With r²SCAN, we obtain for TiIrGe (space group Ima2) a ρ_calc of 11.5 g/cm3.
Calculations on Sn3GaPd4La2 (space group P-4m2, tetragonal) with r²SCAN yield a ρ_calc of 8.52 g/cm3.
Calculations on Ti5NbIn4 (space group P4/mmm) with r²SCAN (remark: elastically unstable) yield a ρ_calc of 6.93 g/cm3.
With r²SCAN, we obtain for Cu3B6O12·H2O (space group Fdd2, orthorhombic) a ρ_calc of 4.10 g/cm3.
Calculations on PtYAsO (space group P4/nmm, tetragonal) with r²SCAN yield a ρ_calc of 9.22 g/cm3.
Calculations on Al4IrRhNi2 (space group R-3m, rhombohedral) with r²SCAN (remark: elastically unstable) yield a ρ_calc of 8.51 g/cm3.
Calculations on Sn2In2Au5 (space group C2/m, monoclinic) with r²SCAN yield a ρ_calc of 12.5 g/cm3.
Calculations on Sc3PdC (space group Imma) with r²SCAN yield a ρ_calc of 4.78 g/cm3.
With r2SCAN+rVV10, we obtain for SbTeSe3 (space group P21/m, monoclinic) a ρ_calc of 5.42 g/cm3.
Calculations on In2Ni2Ca (space group P4/nmm, tetragonal) with r²SCAN yield a ρ_calc of 6.44 g/cm3.
With r2SCAN+rVV10, we obtain for ordered GeTe0.8S0.2 (space group Imm2, orthorhombic) a ρ_calc of 5.82 g/cm3.
With r²SCAN, we obtain for Cu2C2N3H2Cl2 (space group Imma, orthorhombic) a ρ_calc of 3.05 g/cm3.
With r2SCAN+rVV10, we obtain for C4H6CuN3 (space group I-42d, tetragonal) a ρ_calc of 2.17 g/cm3.
With r²SCAN, we obtain for TaLaO4 (space group I41/a, tetragonal) (remark: elastically unstable) a ρ_calc of 7.51 g/cm3.
In experiments on KIO3 (P1), the density is 3.89 g/cm³ (298 K). With r²SCAN, we obtain for KIO3 (space group R3c, rhombohedral) a ρ_calc of 4.00 g/cm3.
With r²SCAN, we obtain for MgAgSb (space group I-4c2) a ρ_calc of 6.27 g/cm3.